Simulation summary

Calculations on Ba2Ag5BiS6 (C2/m) with GGA-PBEsol yield a bulk modulus of 61 GPa.
With SevenNet-0 (machine-learned potential), we obtain for SbTeO (I4/mmm) (remark: doubtful: it relaxed to a cell whose proportions differ from the given one's by over 8%) a volume of 23.5 Å³/atom.
Calculations on MgTe (F-43m) with GGA-PBEsol yield a shear modulus (Hill average) of 11.64 GPa, a Young's modulus (Hill average) of 31.57 GPa, an elastic constant C11 of 45.75 GPa, an elastic constant C12 of 31.86 GPa and an elastic constant C44 of 16.45 GPa.
With GGA-PBEsol, we obtain for tetragonal ordered Ta2.5Nb0.5Si (P-4m2) a volume of 16.3 Å³/atom.
Calculations on hexagonal Zr-Au-Al compound ZrAuAl (P6_3/mmc) with r²SCAN yield a density of states within about 0.2 eV of the Fermi level of 0.668 states/eV per atom.
With LDA, we obtain for rhombohedral ScAl2CNO (R-3m) a calculated smallest direct gap of 0.686 eV.
With r²SCAN, we obtain for monoclinic Cs2Ga2Bi2O (cesium gallium bismuth oxide) (C2/m) an energy of formation of -0.79 eV/atom.
With GGA-PBEsol, we obtain for anti-ThCr2Si2-type Gd2BiO2 (-1% equibiaxial strain in (001)) (remark: without LO-TO splitting) a top optical phonon of 518 cm-1.